DFT results

| Crystal | System | Method | Remark | Result |
|---|---|---|---|---|
| clean Cu(111) | reaction HfCp(NMe2)3 → C11H22HfN3* + H* (by C-H scission; HfCp(NMe2)3 = (cyclopentadienyl)tris(dimethylamido)hafnium) at a full inhibitor layer of butanoic acid (bound by nPrCOOH → C4H7O2* + ½ H2; 6.1 per nm²), less one molecule per cell,, supercell area 1.48 nm², p_gas = 10 Pa | transition-state theory on optB88-vdW//r2SCAN+rVV10 | not checked against measurements; a higher saddle may lie on the way; a product has no bond to the surface, and might desorb; an unconfirmed saddle; the inhibitors move aside, over an unknown barrier; with estimated vibrations | log10(k_−1/s⁻¹) for the reverse step at 250 °C -0.6 |
| methylated a-SiO2 representing SiOCH, with surface densities of 2.8 nm⁻² for Si-CH3 and 1.4 nm⁻² for OH | reaction [C9H17N2]* + Ru(tmm)(CO)3 → [C9H17N2]Ru(tmm)(CO)2* + CO (Ru(tmm)(CO)3 = tricarbonyl(trimethylenemethane)ruthenium) at a full inhibitor layer of 1,3-diisopropylimidazol-2-ylidene (bound by IiPr + H* → C9H17N2*; 0.7 per nm²), supercell area 1.45 nm², p_gas = 10 Pa | transition-state theory on optB88-vdW//r2SCAN+rVV10 | not checked against measurements; a higher saddle may lie on the way; a product has no bond to the surface, and might desorb; an upper limit; from a constrained structure, not a true saddle; one patch of a glass that a learned potential made; the slab may have a lower form; with estimated vibrations | log10(k_−1/s⁻¹) for the reverse step at 250 °C 7.0 |
| clean Mo(110) | reaction C8H20NSi* → CH2* + C7H18NSi* at a full inhibitor layer of butyl(dimethylamino)dimethylsilane (bound by SiMe2(nBu)(NMe2) → SiC8H20N* + ½ H2; 2.0 per nm²), supercell area of 1.54 nm² | transition-state theory on rev-vdW-DF2//r2SCAN+rVV10 | r2SCAN+rVV10 missed its lab check on layers' densities and losses; an unconfirmed saddle; the products may lie far above their lowest places; with estimated vibrations | log10(k_−1/s⁻¹) for the reverse step at 250 °C 8.4 |
| amorphous HfO2 with 6.7 OH per nm² | reaction Hf(NEtMe)4 → HfC12H32N4(H)* (in which the surface's O-H bond parts, with what it took from the surface in brackets; Hf(NEtMe)4 = tetrakis(ethylmethylamido)hafnium) at a full inhibitor layer of butanethiol (bound by BuSH + OH* → C4H9S* + H2O; 3.3 per nm²), 1.19 nm² cell, gas at 10 Pa | transition-state theory on r2SCAN+rVV10 | not checked against measurements; from a constrained structure, not a true saddle; one patch of a glass that a learned potential made; the top may be a constrained point on the way into the layer; with estimated vibrations | log10(k_−1/s⁻¹) for the reverse step at 250 °C 0.8 |
| clean W(110) | reaction Mo(cht)(CO)3 → Mo(cht)(CO)2* + CO* (Mo(cht)(CO)3 = tricarbonyl(cycloheptatriene)molybdenum) at a full inhibitor layer of butanal (bound by butanal → C4H7O* + ½ H2; 4.0 per nm²), less one molecule per cell,, supercell area 1.48 nm², p_gas = 10 Pa | transition-state theory on r2SCAN+rVV10 | not checked against measurements; a higher saddle may lie on the way; a spectator ligand has slipped on or left its metal; from a constrained structure, not a true saddle; the inhibitors move aside, over an unknown barrier; with estimated vibrations | log10(k_−1/s⁻¹) for the reverse step at 250 °C 6.4 |
| clean TiN(100) surface | reaction SiC3H9* + Cl* → SiC2H6Cl* + CH3* at a full inhibitor layer of chlorotrimethylsilane (bound by SiMe3Cl → SiC3H9* + Cl*; 2.2 per nm²), supercell area of 1.78 nm² | transition-state theory on rev-vdW-DF2//r2SCAN+rVV10 | r2SCAN+rVV10 missed its lab check on layers' densities and losses; the products may lie far above their lowest places; with estimated vibrations | log10(k_−1/s⁻¹) for the reverse step at 250 °C 8.7 |
| amorphous Al2O3 with 7.2 OH/nm² | reaction O-H* + MoO2(acac)2 → O-MoO2(acac)* + Hacac (MoO2(acac)2 = bis(acetylacetonato)dioxomolybdenum) at a full inhibitor layer of acetylacetone (enol) (bound by Hacac + OH* → C5H7O2* + H2O; 3.6 per nm²), supercell area 1.11 nm², p_gas = 10 Pa | transition-state theory on r2SCAN+rVV10 | not checked against measurements; one patch of a glass that a learned potential made; the slab has a lower form; with estimated vibrations | log10(k_−1/s⁻¹) for the reverse step at 250 °C -5.6; log10 of the fraction of impinging molecules that react at 250 °C -25.0 |
| bare CoSi2(111), ending in a Si-Co-Si trilayer | reaction C5H14NSi* → CH3* + C4H11NSi* at a full inhibitor layer of (dimethylamino)trimethylsilane (bound by SiMe3(NMe2) → SiC5H14N* + H*; 2.7 per nm²), 1.10 nm² cell | transition-state theory on r2SCAN+rVV10 | this method missed its lab check on layers' densities and losses; the products may lie far above their lowest places; with estimated vibrations | log10(k_−1/s⁻¹) for the reverse step at 250 °C -9.0 |
| clean Ru(10-10) | reaction Ru(EtCp)2 → C14H17Ru* + H* (by C-H scission; Ru(EtCp)2 = bis(ethylcyclopentadienyl)ruthenium) at a full inhibitor layer of aniline (bound by aniline → C6H6N* + ½ H2; 3.3 per nm²), supercell area 0.92 nm², p_gas = 10 Pa | transition-state theory on optB88-vdW//r2SCAN+rVV10 | not checked against measurements; its electronic state is in doubt; r2SCAN+rVV10's magnetism here may be an artefact; the inhibitors move aside, over an unknown barrier; with estimated vibrations | log10(k_−1/s⁻¹) for the reverse step at 250 °C 9.3; log10 of the fraction of impinging molecules that react at 250 °C -11.3 |
| hydroxylated monoclinic ZrO2(-111), with 4.5 bridging OH per nm², carrying the product of O-H* + Mo(NMe2)4 → O-Mo(NMe2)3* + HNMe2 | reaction Mo(NMe2)3* + H2 → MoH(NMe2)2* + HNMe2 (with further changes of bonds), supercell area 1.33 nm², p_gas = 10 Pa | transition-state theory on r2SCAN+rVV10 | not checked against measurements; a barrierless path may exist; a structure isn't fully relaxed; the precursor's own reaction is doubtful | log10(k_−1/s⁻¹) for the reverse step at 250 °C 7.7 |
| amorphous Si3N4, surface groups: 4.3 NH2/nm² + 4.3 NH/nm² | reaction C8H18O3P* + H2 → OctPO3H2 + H* at a full inhibitor layer of octylphosphonic acid (bound by OctPO3H2 + NH2* → PC8H18O3* + NH3; 4.3 per nm²), supercell area 1.16 nm², p_gas = 10 Pa | transition-state theory on r2SCAN+rVV10 | this method missed its lab check on layers' densities and losses; its edge-sharing tetrahedra may be unusually reactive; one patch of a glass that a learned potential made; the slab has a lower form | log10(k_−1/s⁻¹) for the reverse step at 250 °C -1.3; Ea for desorption of the gaseous product (Arrhenius, 250 °C) 2.13 eV; log10 of the prefactor of desorption of the gaseous product in s⁻¹ at 250 °C 20.8; log10 of the desorption rate constant of the gaseous product in s⁻¹ at 250 °C 0.3; log10 of the fraction of impinging molecules that react at 250 °C -27.9 |